Crystal & Symmetry & Case & Method & Mean distance to the nearest neighbour [Å] & Shortest distance from Os to its first shell of neighbours [Å] & Longest distance from Os to its first shell of neighbours [Å] \\
\hline
Li2PtOsO6 & R-3 & -3% biaxial strain parallel to (0001), zero out-of-plane strain & DFT-PBE & 1.871 & 1.910 & 1.910 \\